Computed values

wurtzite BP
functional: RPBE+D3
electron band mass: 0.34 m_e
experiment: BP (zincblende, F-43m): electron mass 0.67 m_e (300 K)

cristobalite-type BPO4, at 4.5 GPa
functional: DFT (PBEsol)
electron band mass: 0.57 m_e

ordered CsI0.25Br0.75 [Im-3m, no. 229]
functional: DFT (PBE)
electron band mass: 0.31 m_e

GaAl2N3 [P-3m1, no. 164]
functional: DFT (r2SCAN)
electron band mass: 0.36 m_e

3C-SiC [F-43m, no. 216], -2.4% axial strain in the [110] direction
functional: DFT (PBEsol)
electron band mass: 0.29 m_e
experiment: unstrained SiC (zincblende, F-43m): electron mass 0.31 m_e

rock-salt CaTe [Fm-3m]
functional: DFT (PBEsol)
electron band mass: 0.33 m_e

Ba4Se3O [Pm-3m, no. 221]
functional: SCAN
electron band mass: 0.40 m_e

Mg2PI [R-3m]
functional: DFT (LDA)
electron band mass: 0.26 m_e

sellaite (MgF2)
functional: DFT (PBEsol)
electron band mass: 0.52 m_e

α-GeTe [R3m], at 1 GPa
functional: DFT (PBEsol)
remark: doubtful: the gap is so narrow that the bands may be inverted
electron band mass: 0.07 m_e

spinel Al2CdS4 [Fd-3m, no. 227]
functional: DFT (r2SCAN)
electron band mass: 0.43 m_e

B2SbP [P-4m2, no. 115]
functional: DFT (LDA)
electron band mass: 0.31 m_e

NbNaS2 [P63/mmc, no. 194], -1% axial strain in the [0001] direction
functional: DFT (r2SCAN)
electron band mass: 0.58 m_e

AuScC [P63mc, no. 186]
functional: revPBE
electron band mass: 0.40 m_e

antifluorite Rb2Se, (001) plane strained biaxially by -2.25%
functional: DFT (r2SCAN)
electron band mass: 0.33 m_e

rock salt SrSe
functional: DFT (PBE)
electron band mass: 0.39 m_e

vacancy-ordered double perovskite SnCs2Cl6, (001) plane strained biaxially by +1%
functional: DFT (r2SCAN)
electron band mass: 0.62 m_e

Al6PN5 [P31m, no. 157]
functional: DFT (PBEsol)
electron band mass: 0.29 m_e

antifluorite Li2Se [Fm-3m], at 6 GPa
functional: WC
electron band mass: 0.35 m_e

NaCl-type NaI
functional: WC
electron band mass: 0.26 m_e

brucite-type ZnH2O2
functional: DFT (PBE)
electron band mass: 0.35 m_e

TiOS [P213, no. 198]
functional: DFT (PBEsol)
electron band mass: 1.07 m_e

GaSc2N3 [Immm, no. 71]
functional: DFT (r2SCAN)
electron band mass: 0.41 m_e

ZnCa2N2 [I4/mmm, no. 139]
functional: DFT (PBEsol)
electron band mass: 1.24 m_e

SrMg2Sb2 [P-3m1], on the lattice of CaMg2Sb2
functional: DFT (PBEsol)
electron band mass: 0.29 m_e

NaCl-type CsF
functional: DFT (LDA)
electron band mass: 0.57 m_e

dolomite MgCaC2O6
functional: DFT (PBEsol)
electron band mass: 1.75 m_e

rock-salt CaSe [Fm-3m], -1% biaxial strain in the (001) plane
functional: AM05
remark: doubtful
electron band mass: 0.37 m_e

GeSSe [P3m1]
functional: LAK
electron band mass: 0.34 m_e

inverse perovskite AuK3O, (001) plane strained biaxially by -1%
functional: mBJ
remark: doubtful
electron band mass: 0.51 m_e

zinc blende AlAs [F-43m, no. 216], at 2 GPa
functional: DFT (r2SCAN)
electron band mass: 0.31 m_e
experiment: AlAs (F-43m) at ambient pressure: electron mass 0.71 m_e (low temperature)

AgScSe2 [P-3m1, no. 164], (0001) plane strained biaxially by +0.75%
functional: rev-vdW-DF2
electron band mass: 0.56 m_e